## TaNbBi₂ [Imm2]
PET-OMat-S (machine-learned potential) results
volume: 23 Å³ per atom